DFT results

monoclinic KMn₂Cl₆ (space group Pc, No. 7)
functional: DFT (r2SCAN)
density: 2.69 g/cm³
energy above competing phases: 52 meV/atom
cohesive energy: 3.29 eV/atom
states at Fermi level: 0.14 per eV per atom

monoclinic NaBiSnS₄ (space group P2/c, No. 13)
functional: DFT (r2SCAN)
density: 4.47 g/cm³
energy above competing phases: 32 meV/atom
cohesive energy: 3.31 eV/atom

monoclinic SeS (space group C2, No. 5)
functional: r2SCAN+rVV10
density: 3.52 g/cm³
energy above competing phases: 28 meV/atom
cohesive energy: 2.86 eV/atom
measured: SeS (phase not stated): density = 3.056 g/cm³ (273 K)

orthorhombic SrGdCuTe₃ (space group Cmcm, No. 63)
functional: DFT (r2SCAN)
density: 6.30 g/cm³
energy above competing phases: -18 meV/atom
cohesive energy: 4.16 eV/atom

monoclinic NbTeBr₂Cl (space group P2/c, No. 13)
functional: r2SCAN+D4
density: 4.68 g/cm³
energy above competing phases: 11 meV/atom

rhombohedral InSb (space group R3̄m, No. 166)
functional: r2SCAN+rVV10
density: 5.61 g/cm³
cohesive energy: 2.86 eV/atom
states at Fermi level: 0.004 per eV per atom
measured: InSb (cubic, F-43m): density = 5.775 g/cm³ (300 K); InSb (zincblende, F-43m): cohesive energy = 2.8 eV per atom

rhombohedral K₃CuTe₂ (space group R32, No. 155)
functional: DFT (r2SCAN)
density: 2.97 g/cm³
energy above competing phases: 119 meV/atom
cohesive energy: 2.68 eV/atom

hexagonal ordered Mg₀.₆₂₅Hg₀.₃₇₅ (space group P6₃/mcm, No. 193)
functional: DFT (r2SCAN)
density: 6.97 g/cm³
energy above competing phases: -3 meV/atom
cohesive energy: 1.47 eV/atom
states at Fermi level: 0.26 per eV per atom